Computed values

compound; space group; system; functional; remark; result
gas-phase reaction AlH(N(CH3)2)2 → AlH(N(CH3)2)(CH3N) + CH3; -; -; a collision-limit estimate on ωB97M(2)//PBE0-D3(BJ) with Lindemann falloff; not checked against measurements; lg(k_upper / s⁻¹) at 300 °C, 100 Pa of N2 -13.9
Si-precovered Mo(110) (14.3 Si per nm²) with adsorbed SiH; -; 1.12 nm² cell; r²SCAN+rVV10//rev-vdW-DF2; "the same calculation in rev-vdW-DF2 missed its lab check on clean surfaces; the surface itself rearranges"; "formation energy with SiH4(g) and H2(g) as reference states -0.40 eV; change in adsorption energy relative to the clean surface (positive = weaker binding) 1.23 eV"
near-interfacial H_i defect in an a-ZrO2/a-Al2O3 stack; -; 2.8 Å into the amorphous ZrO2 from interface 1, bonded to 1 O at charge +1, bonded to 2 Zr at charge -1; HISS; "one site in one model; shallow levels aren't counted; its depth differs with its charge"; "q(E_F = E_VBM), a-ZrO2 1 e; defect charge state with the Fermi level at the conduction band edge of amorphous ZrO2 -1 e"
initially clean m-HfO2(001) with 5.7 HCl/nm² adsorbed (rearranged structure); -; 1.05 nm² cell; r²SCAN+rVV10; "a rebuilt layer, which a real surface needn't reach; from a provisional projection"; "baseline mean ICOHP per surviving Hf–O back bond, prior to modification, surface Hf that goes on to bond 1 added Cl -5.20 eV; avg. ICOHP (Hf–O back bonds, intact), after modification, surface Hf bound to 1 added Cl -4.76 eV"
reaction in which OH⁻ cleaves the Ge–F bond of [GeF4-F]⁻ dissolved in water; -; 3 further explicit waters, etchant at 1 mol/L, associative path; ωB97M-V/SMD//B3LYP-D4; "this method missed its lab check; continuum solvation is poor at so high a charge"; "gas-phase electronic contribution to ΔG‡ at 25 °C 37.0 kJ/mol; implicit solvation term in ΔG‡ (25 °C) 28.6 kJ/mol; ZPE contribution to ΔG‡ at 25 °C -3.4 kJ/mol; thermal correction to ΔH‡ at 25 °C (ZPE not included) -0.5 kJ/mol; ΔG‡ − ΔH‡ at 25 °C (entropic term, −TΔS‡) -0.3 kJ/mol"
amorphous In-Ga-Zn oxide (In:Ga:Zn = 2:2:1); -; "In atom (bonded to 5 O; to 6 O without the defect; 2.55 Å from the defect) at interstitial H (charge -1; as a hydroxyl; nearest metals Ga at 2.4 Å, In at 2.6 Å, In at 2.6 Å, In at 2.6 Å and In at 2.9 Å)"; LAK on r²SCAN geometries; "such values missed their lab check, which had only other elements; a learned potential made the glass; it may ionize in a larger cell; metals trap two of the electrons, and in HSE06 such forms are almost never as stable as charge +1"; ¹¹⁵In C_Q 139 MHz
gas-phase dissociative ionization e⁻ + TiCl(OMe)2 → TiCl(OMe) + OCH3⁺ (rearranged) + 2 e⁻; -; -; r²SCAN-D4//ωB97X-D3(BJ); not checked against measurements; 0 K thermochemical threshold energy 12.00 eV
α-cristobalite SiO2(101) with 4.9 Q³ silanols/nm²; -; "O atom (in C3H11HfO6Ti; bonded to C and Ti; one of 2 alike) of the adsorbed product of the step Hf-O-H* + Ti(OMe)4 → Hf-O-Ti(OMe)3* + MeOH (earlier: HfCl4 binds at O-H and loses Cl as HCl, then H2O replaces the grafted group's Cl with OH, releasing HCl (three times)), coverage 0.61 per nm²"; r²SCAN on r²SCAN+rVV10 geometries; the product may have lower forms; "net Bader charge of the oxygen atom in the ground state -1.16 e; final-state Bader charge of O, including the core-hole charge -0.69 e; Bader electrons gained by the adsorbate upon core-hole creation (overestimates the charge transfer) 0.08; initial-state O 1s CLS range over like atoms (max − min) 0.14 eV"
initially bare Al(111), after adsorbing 3.6 N per nm²; -; 0.83 nm² cell; r²SCAN+rVV10; "a rebuilt layer, which a real surface needn't reach; this method missed its lab check on level shifts"; "electron work function 4.36 eV; Δφ vs. the unmodified surface 0.18 eV"
In-Ga-Zn oxide (amorphous, 1:1:4 metal atomic ratio); -; "Zn atom (bonded to 4 O; 3.68 Å from the defect) at an O vacancy holding two H (charge 0; as two H on metals; the missing O was bonded to 1 In and 3 Zn; nearest metals Zn at 1.9 Å, Zn at 2.1 Å, Zn at 2.3 Å, In at 2.6 Å and Zn at 3.1 Å)"; LAK on r²SCAN geometries; "such values missed their lab check; a learned potential made the glass; the sign means little, as η is near 1"; electric quadrupole interaction constant C_Q(⁶⁷Zn) -18.9 MHz
CH2N* dissociation to CH2* + N* on Si-terminated IrSi(011) (cell axes ordered b < a < c); -; -; harmonic transition-state theory on r²SCAN+rVV10//rev-vdW-DF2; the same calculation in rev-vdW-DF2 missed its lab check on barriers; "log₁₀ of the forward rate constant k_f (s⁻¹) at 200 °C -8.3; log₁₀ of the forward rate constant k_f (s⁻¹) at 300 °C -4.8; log₁₀ of the forward rate constant k_f (s⁻¹) at 400 °C -2.4; lg(k_rev/s⁻¹) at 300 °C, site-normalised, unit coverages 2.4"
pristine p(2×2)-reconstructed Si(100) with buckled dimers; -; "surface Si atom (bonded to 3 Si, and to N of the adsorbate; 0.4 Å below the adsorbate-free surface's top heavy atom; one of 2 alike) beside intact adsorbed Zr(NMe2)4, coverage 0.85 per nm²"; r²SCAN ΔSCF on r²SCAN+rVV10 geometries; its lab check passed, but had no case like this; "E_B(Si 2p3/2) (adsorbate-free surface E_vac = 0, calibrated to one experimental line) 104.74 eV; XPS chemical shift of Si 2p3/2 from the substrate component 0.49 eV; Si 2p3/2 CLS in the initial-state approximation, relative to the substrate peak 0.35 eV; relaxation contribution to the Si 2p3/2 chemical shift with respect to the substrate peak 0.14 eV"
bare TiN(100); -; "reaction Ru(EtCp)(dmpd) → Ru(EtCp)* + dmpd* (Ru(EtCp)(dmpd) = (2,4-dimethylpentadienyl)(ethylcyclopentadienyl)ruthenium) at a full inhibitor layer of butanethiol (bound by BuSH → C4H9S* + ½ H2; 5.6 per nm²), 1.78 nm² cell"; rev-vdW-DF2//r²SCAN+rVV10; "not checked against measurements; a surface atom is drawn up, over an unknown barrier; its electronic state is in doubt; the inhibitors move aside, over an unknown barrier; the reference layer relaxed to a lower form; the top may be a constrained point on the way into the layer"; "E_TS − E(separated reactants) 8.18 eV; transition-state destabilization by the inhibitor (positive if raised), inhibited minus uninhibited surface at their respective best sites 7.81 eV"
Ru; P63/mmc; -; DFT (r2SCAN); -; "length of lattice vector a 2.704 Å; c 4.260 Å"
the (305)[010] symmetric tilt grain boundary in C11b MoSi2; -; -; RPBE; "not checked against measurements; a lower structure may exist"; work of separation per unit area 2.78 J m-2
NH2/NH-terminated β-Si3N4(0001) (6.0 NH2 nm⁻², 6.0 NH nm⁻²); -; band of the symmetric N-H stretch of hydrogen-bonded NH2 bonded to Hf and Si (one mode per cell) at the reacting site after the step N-H* + Hf(OMe)4 → N-Hf(OMe)3* + MeOH, 1.5 nm² cell; r²SCAN+rVV10; "not checked against measurements; the product may have lower forms"; I_IR per cell (E ⊥ surface) 14 km/mol
aqueous [Cd(OH)(H2O)5]⁺; -; octahedral, singlet; ωB97M-V/SMD//B3LYP-D4 with 12 explicit outer waters; -; average summed intrinsic atomic orbital charge of the outer-sphere waters 0.22 e
CH4 on the bare RuAl(110) surface; -; coverage 1.00 per nm², intact; r²SCAN+rVV10; -; "shortest interfacial H-Ru bond, adsorbate H to substrate Ru 2.12 Å; maximum adsorption-induced C–H bond length change 0.028 Å"
gas-phase reaction AlHBr2 → AlBr2 + H; -; -; CCSD(T)//PBE0-D3(BJ); not checked against measurements; enthalpy of bond dissociation at 298 K 347.2 kJ/mol
In-Ga-Zn oxide (amorphous, 1:1:2 metal atomic ratio); -; "Zn atom (neighbours O at 1.87, 1.91 and 1.99 Å; H at 1.74 Å; nearest metal Ga at 2.98 Å; 1.74 Å from the defect) at an O vacancy holding two H (charge +2; as one H on metal and a hydroxyl; the missing O was bonded to 2 In and 2 Zn; nearest metals Zn at 1.8 Å, In at 2.1 Å, In at 2.4 Å, Zn at 3.0 Å and Ga at 3.4 Å)"; LAK on r²SCAN geometries; "such values missed their lab check; a learned potential made the glass; the sign means little, as η is near 1"; "electric quadrupole interaction constant C_Q(⁶⁷Zn) 19.4 MHz; η_Q 0.92"
formation of Mo(HBr)NBr2* from Mo(NH)Br3* on the Mo/N-terminated (001) surface of β-Mo2N; -; -; RPBE//rev-vdW-DF2; "this method puts whole depositions too far uphill; the program warned about an electronic state; a bond is so stretched that an adsorbate may be little more than its pieces"; reaction energy relative to isolated adsorbed species, without coadsorbate interactions 1.95 eV
intermediate in the aqueous oxidation of the Si-Sn bond of Si(OH)3-SnH3 (a cluster model of SiGeSn) by HO2⁻; -; "3 further explicit waters, etchant at 1 mol/L, multistep oxidation; at this point: adduct"; ωB97M-V/SMD//B3LYP-D4; -; "Wiberg bond order between the central Si and the leaving Sn 0.57; IAO charge on the central Si atom 1.65 e; IAO charge on the leaving Sn 0.19 e"
acidic Ga–P hydrolysis (cluster: Ga(OH)2(H2O)-PH2, model for: GaP, etchant: aq. H3O⁺); -; 2 further explicit waters, etchant at 1 mol/L, hydrolysis; r²SCAN-D4/SMD//B3LYP-D4; "this method missed its lab check; a structure keeps a stray imaginary mode; includes the metal's uptake of water; the metal may hold too few waters"; free-energy change at 25 °C from the separated reactants to the intermediate with the bond unbroken and no new group besides water on the metal -11.7 kJ/mol
the gas-phase reaction Al(CH3CH(CH3)O)(CH3)2 + Si(OH)2(OSiH3)2 → Al(OSi(OH)(OSiH3)2)(CH3CH(CH3)O)(CH3) + CH4; -; "second reactant: a molecular model of a geminal silanol; surface modeled: silica"; ωB97X-D3(BJ); -; "r_H–C (new bond in product 2) 1.10 Å; Mayer bond order (MBO) of the newly formed H–C bond in the second product 1.00"
single Cu adatom at a B-type step on Cu(111) with Ag in every other edge site; -; -; transition-state theory on r²SCAN+rVV10; "this method missed its lab check on barriers; the adatom is metastable, as it's lower once it enters or rearranges the surface; the added element's arrangement is assumed; the prefactor is assumed, and may be tenfold off"; "exchange rate per path for step descent at 25 °C 3.2e+10 s⁻¹; exchange rate per path for step descent at 100 °C 7.3e+10 s⁻¹"
1L-HfS2 on polar 1L-Ga2S3 (α-In2Se3 type); -; 1×1 on 1×1 cells, the polar layer strained to fit, the polar layer's dipole towards HfS2, which lies on its fourfold side; HSE06-D3(BJ) on r²SCAN+rVV10 geometries; not checked against measurements; out-of-plane electrostatic potential difference Δφ, vacuum above minus below 1.630 V
B19 MoRh; -; -; r²SCAN with spin–orbit coupling; "not checked against measurements; the lattice has imaginary phonons at 295 K in one or more functionals"; "ballistic conductance per unit area across the (001) plane 0.958 ×10¹⁵ S/m²; ballistic conductance per unit area across the (100) plane 1.03 ×10¹⁵ S/m²; ballistic conductance per unit area across the (010) plane 1.27 ×10¹⁵ S/m²; ballistic conductance per unit area across the (110) plane 1.28 ×10¹⁵ S/m²; ballistic conductance per unit area across the (101) plane 1.07 ×10¹⁵ S/m²; ballistic conductance per unit area across the (011) plane 1.23 ×10¹⁵ S/m²"
[Ta(C2O4)(OH)4]⁻ in aqueous solution; -; "octahedral, singlet, ligand bound by 2 carboxyl O; ligand, in any protonation state: oxalate"; ωB97M-V/SMD//B3LYP-D4 with 12 explicit outer waters; -; combined IAO charge of all outer-sphere H2O molecules -0.11 e
WF6 + SiH2Cl2 → W(SiHCl2)F5 + HF (silylation, gas phase); -; -; ωB97M-V//ωB97X-D3(BJ); not checked against measurements; "Δ_rH(298 K) 158.4 kJ/mol; Gibbs free energy of reaction at 100 °C and 1 bar 159.4 kJ/mol; Gibbs free energy of reaction at 200 °C and 1 bar 160.6 kJ/mol; Gibbs free energy of reaction at 300 °C and 1 bar 161.8 kJ/mol; Gibbs free energy of reaction at 400 °C and 1 bar 163.0 kJ/mol"
CH2CHCH2* decomposition to CH2CHCH* + H* over Co/Si-terminated CoSi(100) with 13.7 atoms/nm² of predeposited silicon; -; 1.17 nm² cell; RPBE//rev-vdW-DF2; "the surface itself rearranges; the layer rearranges into a higher form than its reference, and a lower one may exist; the barrier may be far too high, as the path may not begin at the reactant's lowest pose"; intrinsic activation energy of the surface step, from the adsorbed reactant 1.84 eV
F on O's site in amorphous In-Ga oxide (In:Ga = 2:1); -; at an O site originally bonded to Ga at 1.90 Å, In at 2.03 Å, In at 2.18 Å; hybrid DFT (HSE06); "a learned potential made the glass; not checked against measurements; one site in one model; includes a lasting rearrangement of the glass"; E_CBM - E(1+/1-) -0.91 eV
Lu4Ru7Ge6; Im-3m; r2SCAN structure; HSE06 + Boltzmann transport with a constant mean free path; "the same calculation in r2SCAN missed its lab check; the mean Hall coefficient's sign depends on the scattering that is assumed"; ordinary Hall coefficient R_0 in the weak-field limit at 295 K (negative for electron-like carriers) 7.43 ×10⁻¹⁰ m³/C